r2SCAN gives the (001) surface of La8LuSc7SbAsSe12S8Br2 in P1 a surface energy γ of 0.63 J/m2.

r2SCAN predicts that the (1 0 1) surface of LiGa2PN4 in I-4 has a surface energy γ of 2.29 J/m2.

r2SCAN gives the (110) surface of Re3TcGa2Al2Si4 in P4mm a surface energy γ of 2.81 J/m2.

r2SCAN predicts that the (112) surface of Li2CuAsS4 in I-4 has a surface energy γ of 0.42 J/m2.

r2SCAN predicts that the (012) surface of Sr2NiO4 in Pnma (remark: perhaps lowered by a distortion) has a surface energy γ of 0.77 J/m2.

r2SCAN gives the (10-14) surface of Mg3Ni3Al2 in R-3m (non-spin-polarized) a surface energy γ of 1.58 J/m2.

r²SCAN+rVV10 gives the (010) surface of YInSe3 in Cmc21 a surface energy γ of 0.13 J/m2.

r²SCAN+rVV10 gives the (010) surface of Rb4NaVWO4F8 in Cm a surface energy γ of 0.53 J/m2.

r2SCAN predicts that the (1 0 1) surface of LiCuZnSiS4 in I-4 has a surface energy γ of 0.53 J/m2.

r²SCAN+U predicts that the (011) surface of Al3VO6 in P-1 has a surface energy γ of 1.73 J/m2.

r2SCAN predicts that the (10-14) surface of Sc2N in R-3m has a surface energy γ of 1.31 J/m2.

r2SCAN predicts that the (1 2 1) surface of Zr3Ge2O10 in I41/a has a surface energy γ of 1.47 J/m2.

r2SCAN gives the (001) surface of BaSc2TiReRuGe in P4/nmm a surface energy γ of 0.23 J/m2.

r2SCAN gives the (0 0 1) surface of Rb2LaTi2O6F in I4/mmm a surface energy γ of 0.14 J/m2.

r2SCAN predicts that the (1 1 2) surface of Fe4Pt3Au in I4/mmm has a surface energy γ of 1.94 J/m2.

r²SCAN+rVV10 gives the (1 1 2) surface of BaHgSe2 in Cmc21 a surface energy γ of 0.50 J/m2.

r2SCAN gives the (1 0 0) surface of perovskite CaTiO3 in Pnma a surface energy γ of 1.15 J/m2.

r2SCAN predicts that the (3 3 1) surface of pyrochlore Cd2Ta2O7 has a surface energy γ of 1.43 J/m2.

r2SCAN predicts that the (102) surface of YTaN2 in Pnma has a surface energy γ of 2.14 J/m2.

r2SCAN predicts that the (0 0 1) surface of Hf5N4 in I4/m has a surface energy γ of 1.63 J/m2.

r2SCAN gives the (0 1 0) surface of SiO2 in P212121 a surface energy γ of 2.00 J/m2. Measurements on SiO2 (amorphous) find a mean surface energy of 0.26 J/m² (296 K, total surface energy, anhydrous, heat of solution).

r2SCAN predicts that the (01-15) surface of LuNi3Cu2 in R3m (non-spin-polarized) has a surface energy γ of 2.04 J/m2.

r2SCAN gives the (2 2 1) surface of Be8Ge8P15N in P1 a surface energy γ of 1.07 J/m2.

r2SCAN predicts that the (1 0 1) surface of ordered Mg0.5Zn0.5As2 in F222 has a surface energy γ of 0.60 J/m2.